crystal & method & electron barrier from the first layer into the second [eV] & hole barrier from the first layer into the second [eV] & computed first layer's gap [eV] & computed second layer's gap [eV] \\
\hline
interface of MgTe with Cd$_x$Mg$_{1-x}$Te (x = 0.3125), (001) orientation, at the in-plane lattice constant of CdTe & HSE06+SOC & -0.389 & -0.232 & 2.935 & 2.313 \\